First-principles data

crystal  space group  system  method  remark  surface energy [J/m²]
Ca7Cu8NiO16(011) surface  Amm2  -  DFT (r2SCAN)  may be polar  1.18
ordered Mg0.8Cd0.2S(120) surface  I-4  -  r2SCAN+rVV10  -  0.73
VGa2Al(112) surface  I-4m2  -  r2SCAN+rVV10  -  1.67
HfNb3Re2B4(120) surface  Amm2  -  DFT (r2SCAN)  -  3.44
NbVCo2Si2(201) surface  P-4m2  non-spin-polarized  DFT (r2SCAN)  may be polar  2.77
Pb6La2HfSn2Te13  P-1  (1-10) surface  r2SCAN+rVV10  -  0.34
FeCr2S4 (iron chromium sulfide)  C2/m  (30-1) facet  DFT (r2SCAN)  -  0.65
Cu2SiTe3(001) surface  Cc  -  r2SCAN+rVV10  may be polar  0.52
wolframite-type magnesium molybdate(010) surface  -  -  r2SCAN+rVV10  -  0.77
Na6Bi2O(2-1-13) surface  R-3  -  r2SCAN+rVV10  -  0.39
YHf2Au7(100) surface  Pmmn  -  DFT (r2SCAN)  -  1.22
SrZnPF(102) surface  P4/nmm  -  DFT (r2SCAN)  -  0.60
Cs3SbO(112) surface  P-4m2  -  DFT (r2SCAN)  perhaps lowered by a distortion  0.19
RaPt2(0001) surface  P6/mmm  -  r2SCAN+rVV10  -  1.14
K2Ni2Si2O7(10-10) surface  P-31m  -  DFT (r2SCAN)  -  0.63
Zr4W3Re5(01-15) surface  R-3m  -  DFT (r2SCAN)  -  3.13
Ta2Au2C(0001) surface  P-3m1  -  DFT (r2SCAN)  -  1.15
Hg4Ti2Te3S(0001) surface  P-3m1  -  DFT (r2SCAN)  -  0.05
TaO (tantalum monoxide)  C2/m  (001) facet  DFT (r2SCAN)  -  0.87
Ba2RhGa(0001) surface  R3m  -  r2SCAN+rVV10  -  0.29
Al2CS(112) surface  P-4m2  -  DFT (r2SCAN)  -  1.46
MgTi6Ru7(13-41) surface  R-3  -  DFT (r2SCAN)  -  2.87
ordered Mg0.5Zn0.5O(110) surface  Pna2_1  -  DFT (r2SCAN)  -  1.32
LiNbSeS(100) surface  Pnma  -  r2SCAN+rVV10  -  0.71
CsTcO4 (cesium pertechnetate)  Pbcn  (010) facet  r2SCAN+rVV10  -  0.19
HgCd2F6  P-3m1  (01-12) surface  r2SCAN+rVV10  -  0.67
PbB2O4  P2/c  (10-1) surface  DFT (r2SCAN)  -  0.13
ScNi4Ge(110) surface  F-43m  non-spin-polarized  DFT (r2SCAN)  -  1.72
Mg13NbV6F40(010) surface  Pmmm  -  r2SCAN+U  -  0.77
LiRuAl2(110) surface  Fm-3m  -  DFT-PBEsol  -  1.56
ZrCuSi  Pnma  (102) surface  DFT (r2SCAN)  -  2.04
Lu2WO6(013) surface  P2/c  -  DFT (r2SCAN)  may be polar  1.25